Computed values

| Crystal | Symmetry | Case | Theory | Remark | Result |
|---|---|---|---|---|---|
| CH2 adsorbed on Si-terminated IrSi(011) (b < a < c) precovered with 7.6 Si nm⁻² | - | 1.57 nm² surface supercell | rev-vdW-DF2 | - | net Bader charge on the adsorbate -1.25 e; work function change on adsorption -0.25 eV; highest harmonic wavenumber of the adsorbate 2973 cm-1 |
| N-on-O substitutional defect near the amorphous Al2O3/amorphous InGaZnO4 heterointerface | - | 0.4 Å into the amorphous Al2O3 from interface 2, at a site bonded to 2 Al + 2 In, Fermi level at the VBM of amorphous InGaZnO4, against N2 molecules and O2 molecules | HISS | one site in one model; includes a wider rearrangement of the stack; not checked against measurements | formation energy (charge +2) -0.08 eV; formation energy (charge +1) 2.83 eV |
| α-cristobalite SiO2(101) surface with a single-silanol density of 4.9 nm⁻² | - | reaction O-Sb(OEt)2* + H2O → O-Sb(OH)(OEt)* + EtOH (co-reactant's ligand exchange; following O-H* + Sb(OEt)3 → O-Sb(OEt)2* + EtOH; the grafted Sb is bonded to one O of the surface), surface cell area 1.63 nm² | r²SCAN+rVV10 | not checked against measurements | adsorption energy before reaction (negative if bound) -0.80 eV; reaction energy (from the separated reactants to the separated products) 0.25 eV; reaction energy (from the separated reactants to the separated products, at the best site found) 0.10 eV; reaction energy (from the separated reactants to the adsorbed products, before desorption) 0.07 eV; desorption energy of the gaseous product 0.18 eV |
| single-layer AlInSSe2 with the α-In2Se3 structure, layer sequence Se–Al–S–In–Se from the bottom | - | coherent reversal path at constant lattice, polar (tetrahedral site at bottom) form | DFT (LDA) | not checked against measurements | switching barrier (from the polar form) 239.57 meV per 5-atom cell; switching barrier (back from the reversed form) 74.86 meV per 5-atom cell |
| Al2SbAs | P-4m2 | Se on Sb's site, an ordered alloy, with the pure elements as reservoirs | r²SCAN+rVV10 with HSE06 band edges | not checked against measurements | formation energy with Fermi level in mid gap -1.07 eV; most stable charge with Fermi level in mid gap 1 e |
| amorphous In-Ga-Zn-O (In:Ga:Zn = 1:3:2) | - | O atom (bonded to 1 In, 2 Ga and 1 Zn; 3.57 Å from the defect) at an O vacancy with one H 2.5 Å away (charge -1; as H on metal; the missing O was bonded to 2 In, 1 Ga and 1 Zn; the metals nearest to the vacant site are In at 1.8 Å, In at 1.9 Å, Ga at 2.3 Å, Zn at 2.5 Å and Zn at 3.7 Å) | HSE06 on r²SCAN geometries | such values missed their lab check; a learned potential made the glass; metals trap two of the electrons, and in HSE06 such forms are almost never as stable as charge +1; the sign means little, as η is near 1 | quadrupole coupling C_Q of ¹⁷O 2.33 MHz |
| tantalum disilicide | P6_222 | vacancy-mediated migration of niobium, Ta-site species + V_Ta pair, chemical-potential range cut off by elemental precipitation or spontaneous vacancies, stability against other compounds not imposed | optB86b-vdW on r²SCAN geometries | the same calculation in r2SCAN missed its lab check; an upper bound; diffusion in real samples may be far faster | activation energy of diffusion with equilibrium vacancies (Ta-rich) 8.46 eV; activation energy of diffusion with equilibrium vacancies (Si-rich) 7.10 eV |
| MgZnO2 | Pmc2_1 | Ru_i, ordered alloy | hybrid DFT (HSE06) | a lower state may be missing; a further charge may be stable; this method missed its lab check | highest stable charge 4 e; lowest stable charge 0.00 e |
| amorphous indium gallium oxide with an atomic In:Ga ratio of 1:2 | - | O atom (bonded to 2 In and 1 Ga; 2.91 Å from the defect) at interstitial H (charge +1; as a hydroxyl; nearest metals Ga at 2.5 Å, In at 2.6 Å, Ga at 2.6 Å, In at 2.7 Å and In at 2.9 Å) | HSE06 on r²SCAN geometries | such values missed their lab check; a learned potential made the glass | quadrupole coupling C_Q of ¹⁷O 4.69 MHz |
| C on Si's site with added H near the interface of pseudomorphic Si0.75Ge0.25 on Si(001) | - | 3.4 Å into the Si from interface 1 | TASK | one site in one model; the same calculation in HSE06 missed its lab check | transition level above valence band of Si0.75Ge0.25 (0/-1) 0.65 eV |
| carbon | Fd-3m | H_i–B_C center, total magnetization (μB): 0 for q = 0, 1 for q = -1 | DFT (r2SCAN) | the pair isn't bound at some charges; such values missed their lab check | relaxation energy (charge 0, from the geometry of charge -1) 1.44 eV |
| amorphous indium gallium oxide with an atomic In:Ga ratio of 3:1 | - | In atom (bonded to 6 O; 3.88 Å from the defect) at an O vacancy (charge 0; the missing O was bonded to 2 In and 2 Ga; nearest metals Ga at 1.7 Å, In at 2.3 Å, Ga at 2.4 Å, In at 2.5 Å and Ga at 3.5 Å) | DFT (r2SCAN) | not checked against measurements; a learned potential made the glass; the structure isn't a minimum in HSE06; it may ionize in a larger cell; with the core hole its sign may differ | initial-state In 1s binding-energy shift (relative to its element's mean in the defect-free film) 0.14 eV; initial-state In 1s binding-energy shift (relative to the same atom without the defect) 0.09 eV |